Simulation summary

Calculations on a neutral Pd vacancy (site 2 of 5) in MnPd12Au3 in P4/mmm (32-atom cell, from the pure elements) with r2SCAN+rVV10 (remark: doubtful: it includes the strain energy of another functional's geometry) yield an E_f of 1.27 eV.
Calculations on neutral interstitial copper (Cu_i) in ordered Cd0.5Hg0.5S in I-42d, no. 122 (pure-element reservoirs, 32-atom supercell) with HSE06 (remark: doubtful: it includes the strain energy of another functional's geometry) yield an E_f of 1.50 eV.
With vdW-DF-cx, we obtain for neutral interstitial nitrogen (N_i) in Bi4Rh in C2/m, no. 12 (30-atom simulation cell, Rh-rich chemical potentials) (remark: doubtful: it includes the strain energy of another functional's geometry) an E_f of 1.80 eV.
Calculations on neutral interstitial oxygen (O_i) in In3TiSc12 in P4/mmm, no. 123 (pure-element reservoirs, 32-atom supercell) with r2SCAN yield an E_f of -6.68 eV.
With HSE06, we obtain for a neutral vacant molybdenum site (VMo) in PtIr3Mo2W2 in Pmm2, no. 25 (pure-element reservoirs, 32-atom supercell) (remark: doubtful: it includes the strain energy of another functional's geometry) an E_f of 3.74 eV.
With r2SCAN+SOC, we obtain for a neutral vacant arsenic site (VAs) in Bi2In2Sr2As in C2/m, no. 12 (pure-element reservoirs, 28-atom supercell) (remark: doubtful: it includes the strain energy of another functional's geometry) an E_f of 2.00 eV.
Calculations on a neutral Se vacancy in a sheet of CaMgP2Se6 (30-atom cell, from the pure elements) with HSE06 (remark: doubtful: it includes the strain energy of another functional's geometry) yield an E_f of 1.21 eV.
Calculations on a neutral Mo-on-Rh antisite in WMoRuRh in Pmmm (32-atom cell, from the pure elements) with r2SCAN yield an E_f of 1.64 eV.
With rVV10, we obtain for a neutral sulfur antisite on the selenium site (SSe) (site 2 of 3) in Mo2Ta2S5Se3 in P3m1, no. 156 (pure-element reservoirs, 48-atom supercell) an E_f of -0.51 eV.
With HSE06, we obtain for a neutral vacant rubidium site (VRb) in GaRbP in C2/m, no. 12 (pure-element reservoirs, 36-atom supercell) (remark: doubtful: it includes the strain energy of another functional's geometry) an E_f of 0.95 eV.
Calculations on a neutral Zn interstitial in Ba3Zn4Si4 in Immm (33-atom cell, from the pure elements) with HSE06 (remark: doubtful: it includes the strain energy of another functional's geometry) yield an E_f of 1.30 eV.
With rev-vdW-DF2, we obtain for a neutral Pt vacancy (site 3 of 3) in Sc2Pt8As in P4/mmm (33-atom cell, from the pure elements) (remark: doubtful: it includes the strain energy of another functional's geometry) an E_f of 1.19 eV.